First-principles data

formula & space group & system & method & remark & result \\
\hline
Pt$_{3}$Mg$_{4}$ & R$\bar{3}$m & - & GGA-PBEsol & - & calculated bandgap 0.00 eV \\
Ga$_{7}$InN$_{7}$As & Pm & neutral N vacancy (V$_\text{N}$) (site 5 of 7), 32-atom supercell, elemental reference states & r2SCAN+SOC & doubtful: it includes the strain energy of another functional's geometry & formation enthalpy 3.50 eV \\
ZnPtSr (10$\bar{1}$0) & P$\bar{6}$2m & 12.5 Å thin film & r²SCAN & - & calculated bandgap 0.00 eV \\
Cd$_{3}$SeTe$_{2}$ & P2 & neutral Se-on-Te antisite (Se$_\text{Te}$) (site 1 of 3), 24-atom host supercell & HSE & - & calculated largest eigenvalue gap in the neighborhood of the Fermi level 1.288 eV; calculated highest occupied to lowest unoccupied eigenvalue gap 1.288 eV \\
Al$_{3}$PtLa$_{2}$ & R$\bar{3}$m & Sn at the Al position (Sn$_\text{Al}$), 1 of 12 replaced & GGA-PBEsol & - & DOS within ~0.4 eV of E$_{F}$ 0.590 states/eV per atom \\
ordered Cd$_{0.25}$Hg$_{0.5}$Zn$_{0.25}$Te & P$\bar{4}$m2 & Ga at the Cd position (Ga$_\text{Cd}$), 1 of 4 replaced & r²SCAN & - & a 4.550 Å; c lattice constant 12.97 Å; average distance from the dopant site to its 4 nearest neighbors 2.709 Å; relative change in volume per atom -0.062 % \\
Ga$_{2}$NiSc (010) & Cmcm & 14.2 Å thin film & GGA-PBEsol & - & surface energy 1.53 J m-2 \\
Sr5Ga5Bi & P-6m2 & neutral Sr vacancy (5-fold site), 33-atom cell & r2SCAN+SOC & - & DOS within ~0.4 eV of E$_{F}$ 0.318 states/eV per atom \\
Y$_{2}$GeAs & Cmcm & - & PET-OMAD-S (machine-learned potential) & - & B$_{0}$ 79 GPa \\
CoAgCs$_{2}$I$_{2}$Cl$_{4}$ & C2/m & - & HSE & - & V/N 35.0 Å³/atom \\
AlHgCdAgTe$_{4}$ & I$\bar{4}$ & - & HSE & - & B$_{0}$ 42 GPa \\
ordered K$_{2}$CuAs$_{0.5}$Sb$_{0.5}$ & Amm2 & Ge at the As position (Ge$_\text{As}$), 1 of 4 replaced & GGA-PBEsol & doubtful: the moment doesn't fit the electron count, so bands are partly filled on this k-mesh & M$_{tot}$ per cell 0.778 μ_B; largest on-site spin moment 0.122 μ_B \\
ScOF & Pnma & N at the O position (N$_\text{O}$), 1 of 16 replaced & AM05 & doubtful: it includes the strain energy of another functional's geometry & ΔE$_{sub}$ 5.82 eV \\
ordered SnS$_{0.5}$SeTe$_{0.5}$ & Imm2 & - & HSE & - & DOS within ~0.4 eV of E$_{F}$ 0.138 states/eV per atom \\
SrNiSi2 & R-3m & - & HSE & doubtful: it includes the strain energy of another functional's geometry & E$_{f}$ -0.56 eV per atom \\
NiIr$_{3}$ & P$\bar{6}$m2 & - & r²SCAN & - & DOS within ~0.4 eV of E$_{F}$ 1.285 states/eV per atom \\